At the PET-OMat-S (machine-learned potential) level, monoclinic CeAs₅ in P2₁/m, #11 shows a bulk modulus of 45 GPa.
According to BEEF-vdW, monoclinic ZrHf₅C₄N₂ in C2/m, #12 has a volume of 12 Å³/atom.
At the PBEsol level, tetragonal Pt₂Hf₃Mg in P4/mmm, #123 shows a formation energy of -0.6 eV/atom.
At the EV93 level, VNbO4 in Cmm2 (spins parallel) shows a density of states within about 0.4 eV of the Fermi level of 0.486 states/eV per atom, a spin polarisation near the Fermi level of 86.28 % and a largest spin moment on one atom of 1.605 μB.
At the MACE-MPA-0 (machine-learned potential) level, monoclinic AgPt₂S₄ in P2/m, #10 shows a shear modulus (Hill average) of 26.95 GPa, a Young's modulus (Hill average) of 73.02 GPa, a Poisson's ratio (Hill average) of 0.355, a longitudinal speed of sound in a polycrystal of 3.998 km/s, a transverse speed of sound in a polycrystal of 1.896 km/s and an elastic Debye temperature of 234.7 K.
At the LDA level, SrB2PtO6 in R-3 shows a calculated smallest direct gap of 2.455 eV.
At the MACE-MPA-0 (machine-learned potential) level, Hf5C4O in R-3m (on the lattice of Ti5C4O) shows a shear modulus (Hill average) of 262.5 GPa, a Young's modulus (Hill average) of 677.4 GPa, an elastic constant C11 of 889.2 GPa, an elastic constant C12 of 361.7 GPa, an elastic constant C13 of 395.8 GPa and an elastic constant C33 of 765.6 GPa.
At the r2SCAN+D3(BJ) level, monoclinic TeAsI in Pm, #6 (Pm ordering, 67% unlike pairs) shows a volume of 33 Å³/atom.
At the r2SCAN+D3(BJ) level, C6H5FN2 in P-1 (at 4.5 GPa) (remark: doubtful) shows an electron effective mass of 3.87 m_e.
According to Stillinger-Weber (force field), tetragonal ZnCdS₂ in P-4m2, #115 (-0.8% equibiaxial strain in (110)) has a volume of 22 Å³/atom.
According to DD-RSH-CAM, C2N2S3 in Pnma has a calculated band gap of 5.0 eV.
According to r²SCAN, orthorhombic NiCo₃Ir in Imm2, #44 has a transverse speed of sound in a polycrystal of 2.900 km/s and an elastic Debye temperature of 426.3 K.